Simulation summary

compound & system & theory & remark & number of cleaved back bonds in the supercell \\
\hline
initially bare Rh(111), after adsorbing 1.3 F per nm² & 0.75 nm² cell & r2SCAN+rVV10 & its electronic state is in doubt; r2SCAN+rVV10's magnetism here may be an artefact & 0 \\
initially adsorbate-free Si(111)-(2×2) with adatoms and rest atoms, bearing 7.8 adsorbed HBr per nm² & surface unit cell of 1.53 nm² & r2SCAN+rVV10 & a rebuilt layer, which a real surface needn't reach & 12 \\
4H-SiC(0001) with a full H monolayer on the surface Si atoms, after 9.2 nm⁻² of the H have been replaced by Br & surface unit cell of 0.98 nm² & r2SCAN+rVV10 & a rebuilt layer, which a real surface needn't reach; on the hexagonally stacked one of this polytype's two terraces & 12 \\
Nb(110) surface carrying 19.6 adsorbed oxygen atoms per nm², with no termination before adsorption & surface unit cell of 0.92 nm² & r2SCAN+rVV10 & a rebuilt layer, which a real surface needn't reach & 6 \\
GaN(10-10), with one NH2 on each top Ga and one H on each top N, after adsorbing 4.1 HF per nm² & 0.99 nm² cell & r2SCAN+rVV10 & - & 0 \\
Br adsorbed on clean ZrN(100), coverage 9.5 nm⁻² & surface unit cell of 0.84 nm² & r2SCAN+rVV10 & - & 0 \\
initially bare In0.5Ga0.5As(110), after adsorbing 12.3 Cl per nm² & 1.46 nm² cell & r2SCAN+rVV10 & a rebuilt layer, which a real surface needn't reach; the alloy is an ordered stand-in & 21 \\
rutile-type SnO$_2$(110) slab with 1.6 HBr per nm² adsorbed on its originally bare surface & surface unit cell of 1.29 nm² & r2SCAN+rVV10 & sensitive to the slab's thickness & 0 \\